Within optB88-vdW, a silver atom occupying a magnesium lattice site (AgMg) in B1 magnesia (substitution level 1/16) (remark: doubtful: it includes the strain energy of another functional's geometry) is found to have a ΔE_sub of 6.91 eV.
A bromine atom occupying an oxygen lattice site (BrO) (next to 1 Ge and 2 Si) in ordered Ge0.5Si0.5O2 (No. 65) (substitution level 1/16) was studied in SCAN (remark: doubtful: it includes the strain energy of another functional's geometry), where its ΔE_sub equals 8.06 eV.
A palladium atom occupying an aluminum lattice site (PdAl) (12-fold site) in epsilon-Fe5Al8 (substitution level 1/16) was studied in hybrid DFT (HSE06) (remark: doubtful: it includes the strain energy of another functional's geometry), where its ΔE_sub equals -1.51 eV.
An iron atom occupying a ruthenium lattice site (FeRu) in Ti2TaRu4Al (No. 123) (substitution level 1/16) was studied in DFT (r2SCAN), where its ΔE_sub equals 1.33 eV.
Within DFT (r2SCAN), Ga substituting for Zn (site 3 of 3) in Ba2PdZn4Ge3 (C222) (1 in 12) is found to have a ΔE_sub of -0.18 eV.
Within DFT (r2SCAN), Sr substituting for Np in NpSi3 (P4/mmm) (1 in 8) (remark: doubtful) is found to have a ΔE_sub of 2.62 eV.
A gallium atom occupying a zinc lattice site (GaZn) (site 1 of 2) in Zn2In2S5 (No. 160) (substitution level 1/8) was studied in HSE06+D3(BJ) (remark: doubtful: it includes the strain energy of another functional's geometry), where its ΔE_sub equals 1.63 eV.
An iodine atom occupying a selenium lattice site (ISe) in ordered MoSe0.5Te1.5 (No. 10) (substitution level 1/4) was studied in r²SCAN+rVV10, where its ΔE_sub equals 1.32 eV.
A sodium atom occupying a strontium lattice site (NaSr) (next to 8 Ag and 4 Zn) in Sr2Ag3Zn (No. 69) (substitution level 1/12) was studied in hybrid DFT (HSE06), where its ΔE_sub equals 0.99 eV.
Within r²SCAN+SOC, a gold atom occupying a copper lattice site (AuCu) in PtCuZn3 (No. 15) (substitution level 1/6) (remark: doubtful: it includes the strain energy of another functional's geometry) is found to have a ΔE_sub of -0.08 eV.
Within r²SCAN+D3(BJ), an indium atom occupying a molybdenum lattice site (InMo) in Cs2MoBr6 (No. 225) (substitution level 1/4) is found to have a ΔE_sub of -0.70 eV.
A lutetium atom occupying a holmium lattice site (LuHo) in Ho2CN2O2 (No. 164) (substitution level 1/8) was studied in DFT-PBEsol, where its ΔE_sub equals -0.45 eV.
Within DFT (LDA), an yttrium atom occupying a titanium lattice site (YTi) (12-fold site) in Ti5Se4 (No. 87) (substitution level 1/15) (remark: doubtful: it includes the strain energy of another functional's geometry) is found to have a ΔE_sub of 1.55 eV.
A gold atom occupying a niobium lattice site (AuNb) in Nb3Te4 (No. 176) (substitution level 1/12) was studied in DFT (r2SCAN), where its ΔE_sub equals 1.75 eV.
Within hybrid DFT (HSE06), a tin atom occupying a zirconium lattice site (SnZr) in reidite (zirconium orthosilicate) (No. 88) (substitution level 1/8) is found to have a ΔE_sub of 6.78 eV.
A lead atom occupying a phosphorus lattice site (PbP) (3-fold site) in MgP2 (No. 64) (substitution level 1/48) was studied in hybrid DFT (HSE06), where its ΔE_sub equals 2.30 eV.
Within DFT-PBEsol, an antimony atom occupying a tellurium lattice site (SbTe) (next to 4 Hg) in MgCd2Hg2Te5 (No. 22) (substitution level 1/15) is found to have a ΔE_sub of 0.99 eV.
Within MACE-MPA-0 (machine-learned potential), Ag substituting for Pd in Pd2B (Pnnm) (1 in 16) is found to have a ΔE_sub of 1.30 eV.
Within r²SCAN+SOC, a molybdenum atom occupying a zinc lattice site (MoZn) in chalcopyrite zinc tin diarsenide (substitution level 1/8) (remark: doubtful: it includes the strain energy of another functional's geometry) is found to have a ΔE_sub of 2.38 eV.
A molybdenum atom occupying a chromium lattice site (MoCr) in Cr2Pd9Zn (No. 123) (substitution level 1/8) was studied in PET-OMat-S (machine-learned potential) (remark: not the ground state), where its ΔE_sub equals -0.24 eV.
Within PET-MAD-S 1.6 (machine-learned potential), a gallium atom occupying a silicon lattice site (GaSi) (6-fold site) in Sc2ZrNi4Si4 (No. 71) (substitution level 1/16) is found to have a ΔE_sub of 0.74 eV.
Cd substituting for Au (next to 7 Ag, 3 Au and 2 Sn) in Au5Ag5Sn2 (C2/m) (1 in 15) was studied in r²SCAN+SOC (remark: doubtful: it includes the strain energy of another functional's geometry), where its ΔE_sub equals -0.05 eV.
Mo substituting for Mg (11-fold site) in Mg9Si5 (P63/m) (1 in 18) was studied in DFT-PBEsol, where its ΔE_sub equals 1.35 eV.
Within DFT-PBEsol, a silver atom occupying a magnesium lattice site (AgMg) in MgPtCu4 (No. 216) (substitution level 1/4) is found to have a ΔE_sub of 1.19 eV.
Within MS0, an oxygen atom occupying a carbon lattice site (OC) in Ti2AlC MAX phase (No. 194) (substitution level 1/8) (remark: doubtful: it includes the strain energy of another functional's geometry) is found to have a ΔE_sub of -3.63 eV.
A beryllium atom occupying a copper lattice site (BeCu) (site 1 of 2) in famatinite-type Cu3AsSe4 (substitution level 1/12) was studied in MACE-MPA-0 (machine-learned potential), where its ΔE_sub equals -0.82 eV.
P substituting for S (site 5 of 6) in HgZn5S6 (P3m1) (1 in 24) was studied in BEEF-vdW (remark: doubtful: it includes the strain energy of another functional's geometry), where its ΔE_sub equals 2.26 eV.
Within hybrid DFT (HSE06), Na substituting for Mg (site 1 of 3) in wadsleyite (Mg2SiO4) (Imma) (1 in 8) (remark: doubtful: it includes the strain energy of another functional's geometry) is found to have a ΔE_sub of 5.39 eV.
Within hybrid DFT (HSE06), Ag substituting for Cu in Au5CuBi (P4/mmm) (1 in 4) is found to have a ΔE_sub of 0.08 eV.
Within BLYP, a lead atom occupying an indium lattice site (PbIn) in InAl4AsSb4 (No. 160) (substitution level 1/4) (remark: doubtful: it includes the strain energy of another functional's geometry) is found to have a ΔE_sub of 0.91 eV.
A thallium atom occupying a zinc lattice site (TlZn) in ZnN6 (No. 5) (substitution level 1/4) was studied in hybrid DFT (HSE06) (remark: doubtful: the cell isn't fully relaxed), where its ΔE_sub equals 2.57 eV.
Within r²SCAN+SOC, Ru substituting for Nb in A15 Nb3Al (Pm-3n) (1 in 24) is found to have a ΔE_sub of -0.85 eV.